With DFT (PBEsol), we obtain for the (010) surface of CuNi3Sn2Sb [Cm] (9.9 Å film) a work function Φ of 4.64 eV. With r2SCAN+rVV10, we obtain for the (110) surface of TiRhCoZn [F-43m] (8.3 Å film) a work function Φ of 4.61 eV. With DFT (PBEsol), we obtain for the (0 1 0) face of intermetallic Y6PtZn5 [No. 65] (14.9 Å thick) a work function Φ of 3.57 eV. With DFT-LDA, we obtain for a (010) film of CuP4 (about 7 Å thick, with As for the outermost P) a work function Φ of 4.77 eV. With GAM, we obtain for the (0 1 0) face of intermetallic Ag6ZnGa5 [No. 12] (8.7 Å thick) a work function Φ of 4.08 eV. Calculations on a 2D slab of 1T-NbTe2 (2 layers thick) with HSE06+D3(BJ) yield a work function Φ of 4.75 eV. Calculations on the (11-20) face of intermetallic TiCuAl [No. 187] (8.4 Å thick) with DFT-LDA yield a work function Φ of 4.63 eV. With DFT (PBEsol), we obtain for the (010) surface of Co7Ga3 [C2/m] (8.1 Å film) a work function Φ of 4.92 eV. Calculations on the (1 1 0) face of intermetallic Hf2MoRu [No. 123] (6.8 Å thick) with DFT (PBEsol) yield a work function Φ of 4.47 eV. Calculations on a 2D slab of platinum palladium selenide (PtPdSe4) [No. 12] (2 layers thick) with OFR2 yield a work function Φ of 4.95 eV. With rev-vdW-DF2, we obtain for a 2D slab of Hf1 S2 Te2 Zr1 [No. 10] (3 layers thick) a work function Φ of 5.23 eV. Calculations on the (10-10) face of intermetallic YNiSn [No. 189] (18.7 Å thick) with optPBE-vdW yield a work function Φ of 3.50 eV.